First-principles data

r2SCAN meta-GGA gives Ru diffusion via vacancies in ScAl (space group No. 221) (substitutional on the Al site, paired with V_Al) a Bader charge of Ru (in the lowest state) of -2.45 e, a magnetic moment of Ru (in the lowest state) of 0 μB, a relaxation volume (in the lowest state) of -10.0 Å³, a shortest Ru-Sc distance (in the lowest state) of 2.80 Å and a shortest Ru-Al distance (in the lowest state) of 3.24 Å. r2SCAN meta-GGA gives Ru diffusion via vacancies in NiSi2 (space group No. 225) (substitutional on the Ni site, paired with V_Ni) a Bader charge of Ru (at the transition state) of -0.75 e, a magnetic moment of Ru (at the transition state) of 0 μB, a relaxation volume (at the transition state) of 2.2 Å³, a shortest Ru-Si distance (at the transition state) of 2.36 Å and a shortest Ru-Ni distance (at the transition state) of 2.73 Å. r2SCAN meta-GGA gives interstitial Ru in amorphous As2Se3 (0 charge state, average over supercells) (remark: a learned potential made the glass; the guest binds to a flaw of the glass in some cells) a Bader charge of Ru (at the start of migration) of 0.33 e, a net spin moment (at the start of migration) of 1 μB, a distance from Ru to its nearest atom (at the start of migration) of 2.38 Å and a strain energy of the glass (at the start of migration) of 2.69 eV. r²SCAN on r²SCAN+rVV10 geometries gives a surface Ru atom (bonded to 4 H and 9 Ru, and to Si of the adsorbate; 0.3 Å above the adsorbate-free surface's top heavy atom; one of 2 alike) beside intact adsorbed SiH2(NHtBu)2 on Ru(0001), with a full layer of H in fcc hollows (coverage 0.63 per nm²) (remark: at best metastable, as a reacted form is lower) a Bader charge of Ru (ground state) of 0.08 e and a Bader charge of Ru (with the core hole, counting its charge) of -0.22 e.